Formula  Case  Functional  Remark  Result
otherwise H-covered Si(001)-2×1  band of the Si-Si stretch of SiH3 bonded to Si (one mode per cell) at the reacting site after the step Si2H6(g) → Si2H5* + H* (at the two atoms of one dimer (bare Si and bare Ge)), 2.4 nm² cell  r²SCAN+rVV10  the product may have lower forms  mean length of the bonds involved in the stretch 2.337 Å; k∥ (Cartesian, interatomic, along the bond) 9.6 eV/Å²; assigned motion's contribution to the vibrational band 76 %
amorphous InGaZnO4 with 6.9 OH per nm²  band of the O-H stretch of OH bonded to two Zn (the higher in wavenumber of 2 such; one mode per cell), 1.2 nm² cell  rev-vdW-DF2  one small patch, and a learned potential made the glass  mean length of the bonds involved in the stretch 0.972 Å